[DFT (r2SCAN)] Zr2SnN (space group P63/mmc): density of states at the Fermi energy = 0.42 per eV per atom
[r²SCAN+rVV10] Rb4Sc3USe8 (space group R-3m): density of states at the Fermi energy = 0.072 per eV per atom
[DFT (r2SCAN)] Pd₃K₃P₂ (space group R3̄m): density of states at the Fermi energy = 0.47 per eV per atom
[DFT (r2SCAN)] CaLa2Pt9 (space group R-3m): density of states at the Fermi energy = 0.72 per eV per atom
[DFT (r2SCAN)] MgScY (space group Cmcm): density of states at the Fermi energy = 0.81 per eV per atom
[DFT (r2SCAN)] PtRhRuMo (space group Pmmm): density of states at the Fermi energy = 0.90 per eV per atom
[DFT (r2SCAN)] WGe₂ (space group I4/mmm): density of states at the Fermi energy = 0.19 per eV per atom
[DFT (r2SCAN)] ZnIrMg₄ (space group I4/mcm): density of states at the Fermi energy = 0.44 per eV per atom
[DFT (r2SCAN)] Sr₅Ge₅Si₂ (space group C2/m): density of states at the Fermi energy = 0.31 per eV per atom
[DFT (r2SCAN)] CuSc₈C₄ (space group I4/m): density of states at the Fermi energy = 0.49 per eV per atom
[DFT (r2SCAN)] Au₅Ag₅Mg₂ (space group C2/m): density of states at the Fermi energy = 0.25 per eV per atom
[DFT (r2SCAN)] AuCuCa₄N₂ (space group Amm2): density of states at the Fermi energy = 0.082 per eV per atom
[DFT (r2SCAN)] Nb₃Sb (space group Pm3̄n): density of states at the Fermi energy = 0.33 per eV per atom
[r²SCAN+U] NaTl2CuF8 (space group P-1): density of states at the Fermi energy = 0.11 per eV per atom
[DFT (r2SCAN)] CrMn₃Te₄ (space group P3̄m1): density of states at the Fermi energy = 0.51 per eV per atom
[DFT (r2SCAN)] SnZn₂Ba₂ (space group Cmmm): density of states at the Fermi energy = 0.49 per eV per atom